Simulation summary

[PET-OMat-S (machine-learned potential)] PtNi3S6 (R32): B0 = 119 GPa
[HSE12] Hg3SSe2 (P3m1), keeping the Cd3SSe2 lattice: calculated minimum vertical band gap = 0.177 eV
[PET-OMat-S (machine-learned potential)] CoAu2CuSn2 (C2/m): heat of formation = -0.03 eV/atom
[r2SCAN] NbNi3 (Pmmn), uniaxially strained by -1% along [100]: near-Fermi-level density of states (DOS, window half-width ≈ 0.2 eV) = 0.619 states/eV per atom, elastic strain energy = 1.163 meV atom⁻¹, uniaxial tensile stress (negative in compression) = -3.017 GPa
[PBEsol] LaPd2Al2 (P4/nmm), +0.5% biaxial strain parallel to (001): minimum optical phonon frequency ω_min at the Γ point (imaginary modes negative) = 53.13 cm-1
[HSE06] Sc4NO3 (Pm-3m): minimum optical phonon frequency ω_min at the Γ point (imaginary modes negative) = 225.7 cm-1
[HSE06] NaClF (I4/mmm), +0.8% biaxial strain parallel to (110): (110) out-of-plane strain = -0.608 %
[MS1] Cs2AgBr7 (I4/mmm): conduction-band effective mass = 0.43 m0